SnTaS2 (P63/mmc), gap: HSE06, wavelength: 248, period: 100, width: 30, height: 200 / Meep, on r2SCAN / 248 nm transmittance as a wire-grid polarizer: 31 %
monoclinic MnAsO4 (P21/c) / r2SCAN+U / net magnetic moment μ: 0.67 μ_B/atom